First-principles data

Calculations on clinopyroxene ZnCaGe2O6 (at 300 K) with r2SCAN yield a frequency below which heat is carried (50%) of 63 cm-1 and a frequency below which heat is carried (90%) of 207 cm-1.
Calculations on RuSrBa2O6 (I4/m, #87) (at 300 K) with r2SCAN yield a lattice thermal conductivity within one 100 nm grain (a) of 1.1 W/(m K), a lattice thermal conductivity within one 100 nm grain (b) of 1.1 W/(m K) and a lattice thermal conductivity within one 100 nm grain (c) of 1.1 W/(m K).
Calculations on BeZn3Se4 (P-43m, #215) (at 600 K) with r2SCAN yield a frequency below which heat is carried (50%) of 53 cm-1 and a frequency below which heat is carried (90%) of 99 cm-1.
Calculations on Ca2CuO2F2 (I4/mmm) with r2SCAN yield a rms displacement along one axis at 298 K (Ca) of 0.082 Å, a rms displacement along one axis at 298 K (Cu) of 0.069 Å, a rms displacement along one axis at 298 K (O) of 0.090 Å and a rms displacement along one axis at 298 K (F) of 0.096 Å.
With r2SCAN, we obtain for Ca3Mg4Ga4 (Immm) a plasma energy of 3.9 eV, a root mean square Fermi speed of 0.49 ×10⁶ m/s, a states of both spins at Fermi level of 0.57 per eV per atom, an electron phonon coupling lambda of 0.43, a transport electron phonon coupling of 0.45 and a phonon energy below which half of the transport coupling lies of 13 meV.
Calculations on half-Heusler BiPdSc with r2SCAN (remark: signs depend on the cell's orientation) yield a piezoelectric stress coefficient (e14) of 0.16 C/m².
With r2SCAN, we obtain for K3B3O4(OH)4·2H2O (Cmc2_1, #36) a powder d of 0.33 pm/V, a largest d with pump and harmonic polarised alike of 0.63 pm/V and a Miller ratio of 0.142 pm/V.
Calculations on electrons in ZnGa2SiAs4 (I-42m) with HSE06+SOC yield a Seebeck coefficient at 300 K (doping 1e+18 per cm³) of -349 μV/K, a Seebeck coefficient at 300 K (doping 1e+19 per cm³) of -167 μV/K, a Seebeck coefficient at 300 K (doping 1e+20 per cm³) of -70 μV/K and a Seebeck coefficient at 300 K (doping 1e+21 per cm³) of -43 μV/K.
Calculations on hole carriers in magnesium hydrogen selenite (Mg(HSeO3)2) (P2_1/c, #14) with r²SCAN+SOC (remark: The holes are so heavy that they may hop rather than move in bands, which the calculation assumes) yield a Seebeck coefficient at 300 K (doping 1e+18 per cm³) of 780 μV/K, a Seebeck coefficient at 300 K (doping 1e+19 per cm³) of 582 μV/K, a Seebeck coefficient at 300 K (doping 1e+20 per cm³) of 383 μV/K and a Seebeck coefficient at 300 K (doping 1e+21 per cm³) of 184 μV/K.
Calculations on indium monotelluride (InTe) (R3m, #160) with r²SCAN+rVV10 yield a mean on site force constant (In) of 109 N/m and a mean on site force constant (Te) of 96 N/m.
With r2SCAN, we obtain for ZnCaPF (P4/nmm, #129) a rms displacement at 298 K (Ca, c) of 0.099 Å, a rms displacement at 298 K (Ca, perpendicular to c) of 0.095 Å, a rms displacement at 298 K (Zn, c) of 0.111 Å, a rms displacement at 298 K (Zn, perpendicular to c) of 0.093 Å, a rms displacement at 298 K (P, c) of 0.090 Å and a rms displacement at 298 K (P, perpendicular to c) of 0.088 Å.
Calculations on SnBaO2 (P2_1/c, #14) (at 300 K) with r2SCAN yield a lattice thermal conductivity of 1.4 W/(m K), an isotopically pure lattice thermal conductivity of 1.4 W/(m K), a lattice thermal conductivity in 100 nm grains of 1.1 W/(m K), a lattice thermal diffusivity of 0.75 mm²/s, an isochoric heat capacity of 1.84 MJ/(m³ K) and a heat capacity weighted anharmonic linewidth percent of frequency of 6.7.